First-principles data

In5Ni2Sc4 (P2/m, no. 10)
functional: r²SCAN
electron occupation of the 3d subshell per scandium atom: 1.9
DOS-weighted average of E − EF over occupied Sc 3d states: -1.83 eV
electron occupation of the 3d subshell per nickel atom: 8.8
DOS-weighted average of E − EF over occupied Ni 3d states: -2.13 eV
electron occupation of the 5s subshell per indium atom: 1.2
DOS-weighted average of E − EF over occupied In 5s states: -5.71 eV